With r²SCAN+rVV10, we obtain for monoclinic CuTaS3 (P2_1/m) a conduction-band mass along the layers of 0.37 m_e, a DOS effective mass md* of the conduction band of 1.3 m_e, a conduction-band effective DOS at 300 K of 3.7e+19 cm⁻³, an energy separation to the next conduction band of 0.20 eV, a mh* of 1.1 m_e and a hole mass mh along the layers of 0.86 m_e.
Calculations on cubic CdThF6 (Fm-3m) with r²SCAN yield a cadmium electric field gradient (Vzz) of 0.00 ×10²¹ V/m², a thorium electric field gradient (Vzz) of 0.00 ×10²¹ V/m², a fluorine electric field gradient (Vzz) of 5.60 ×10²¹ V/m² and a F quadrupolar asymmetry parameter ηQ of 0.00.
With r²SCAN, we obtain for orthorhombic Co3Ir5 (Cmmm) a cobalt 3d occupation number per atom of 7.6, an occupied Co 3d band center relative to the Fermi level of -2.92 eV, an iridium 5d occupation number per atom of 7.9 and an occupied Ir 5d band center relative to the Fermi level of -3.66 eV.
With r²SCAN+rVV10, we obtain for Cs8As2Te (Immm) a mass per unit volume of 4.49 g cm⁻³.
With r²SCAN, we obtain for orthorhombic La3Zn2Ga9 (Immm) a width of the photon-energy range with hyperbolic dispersion of 0.00 eV and a mean interband ε″ (800–2500 nm) of 50.
With r²SCAN, we obtain for orthorhombic La2IrAgZn4 (Amm2) a theoretical band gap of 0.00 eV.
Calculations on orthorhombic ordered Rb0.8K0.2Br (Immm) with r²SCAN+rVV10 yield a DOS effective mass md* of the conduction band of 0.38 m_e, a conduction-band effective DOS at 300 K of 5.9e+18 cm⁻³, an energy separation to the next conduction band of 1.20 eV, a mh* of 3.5 m_e, a hole DOS mass mdh of 6.0 m_e and a Nv at 300 K of 3.6e+20 cm⁻³.
Calculations on cubic HfMn (Fd-3m) with r²SCAN yield a logarithmic derivative of the magnetic moment with respect to volume of 1.53 and a bulk modulus (K) of 97.7 GPa.
Calculations on trigonal Sr3Mn2Cu2As4 (P-3m1) with r²SCAN yield a magnitude of the Cu quadrupole coupling constant of 55.2 MHz and a highest Cu NQR frequency of 27.6 MHz.
With r²SCAN, we obtain for monoclinic Sr3Au4Zn2 (C2/m) an intraband plasma frequency of 4.20 eV, a Fermi-surface rms average of vF of 5.99 ×10⁵ m/s, a ρ·λ of 18.1 ×10⁻¹⁶ Ω m², a min. plasma freq. of 3.29 eV, a maximum plasma energy ħω_p of 5.02 eV and a ρ × λ (best axis) of 13.4 ×10⁻¹⁶ Ω m².
With r²SCAN+rVV10, we obtain for monoclinic Nb4P2S21 (C2) a formation energy of -0.66 eV atom⁻¹.
Calculations on monoclinic BaCdP4O12 (P2_1/c) with r²SCAN + SOC yield a VB spin splitting of 0.00 meV, a VB spin-splitting coefficient α of 0.00 eV Å, a conduction-band spin splitting of 0.00 meV and a spin-splitting strength α in the conduction band of 0.00 eV Å.
With r²SCAN, we obtain for hexagonal YCo3Zn2 (P6/mmm) an Y atomic magnetic moment μ(Y) of -0.17 μB, a Co atomic magnetic moment μ(Co) of 1.68 μB and a Zn atomic magnetic moment μ(Zn) of -0.03 μB.
With r²SCAN, we obtain for cubic MoFe4Pt (F-43m) a closest Fe–Fe contact distance of 2.37 angstrom, a shortest Mo–Fe bond length of 2.79 angstrom and a shortest Fe–Pt bond length of 2.80 angstrom.
Calculations on Sr3Al3N5 (P-1) with r²SCAN shifted to the HSE06 gap yield an optical absorption edge at 1 μm⁻¹ (direct transitions only) of 3.72 eV, a theoretical excess of the optical onset over the energy gap of 0.37 eV, an optical absorption edge at 10 μm⁻¹ (direct transitions only) of 4.24 eV, a coefficient of direct absorption for 589 nm light of 0.00 per μm and an ideal PCE at 0.5 μm absorber thickness (direct transitions only) of 0.6 %.
Calculations on tetragonal Rb2BaPu2O7 (I4/mmm) with r²SCAN yield a magnetization M of 0.00 μ_B/atom.
Calculations on LaTeF (P63/mmc) with r²SCAN yield a shear modulus of 40.0 GPa, a Young's modulus of 101 GPa, a ν of 0.27, a mass per unit volume of 6.49 g cm⁻³, a bulk modulus (K) of 72.1 GPa and an AU of 0.09.
Calculations on tetragonal ScMgHf2 (P4mm) with r²SCAN yield an absolute local spin moment on Sc including SOC of 0.35 μB.
Calculations on osmium-189 Mössbauer spectra of FeSi-type OsSi with r²SCAN yield an Os Mössbauer isomer shift with respect to the ¹⁸⁹Ir source of 0.91 mm/s.
With r²SCAN+U+rVV10, we obtain for TlBiMnBr6 (P-31c) a Bader volume averaged over Tl sites of 32.8 Å^3, a Bader volume averaged over Bi sites of 22.1 Å^3, a Bader volume averaged over Mn sites of 12.4 Å^3 and a Bader volume averaged over Br sites of 39.4 Å^3.
With r²SCAN, we obtain for tetragonal SrRh2GaSn (P4/nmm) an abs. cross section per particle volume (small sphere in water, 400–700 nm) of 22 μm²/μm³ and an abs. cross section per particle volume (small sphere in water, 700–1350 nm) of 5.8 μm²/μm³.
Calculations on Ti3WCo2 (P4/mmm) with r²SCAN yield an ε″ (interband, 0.5 eV) of 51, an ε″ (interband, 0.75 eV) of 42, an ε″ (interband, 1 eV) of 31, an ε″ (interband, 1.25 eV) of 27, an ε″ (interband, 1.5 eV) of 27 and an ε″ (interband, 2 eV) of 22.
With r²SCAN+rVV10, we obtain for monoclinic PtIrSe4 (P2/m) a shortest Ir–Se bond length of 2.47 angstrom and a shortest Pt–Se bond length of 2.51 angstrom.
With r²SCAN+rVV10, we obtain for tetragonal La2Zr2O5Te2 (I4/mmm) a bulk modulus of 63 GPa.